First-principles data

compound	symmetry	functional	specific surface energy [J/m²]
(221) ZrZn2Sn surface	P4/mmm, no. 123	r2SCAN	1.15
(100) Cu2As surface	P4/nmm, no. 129	r2SCAN	0.79
(100) Ca2Fe2N3 surface	C2/m, no. 12	r2SCAN	0.94
(210) FeB-type NdPt surface	-	r2SCAN	1.02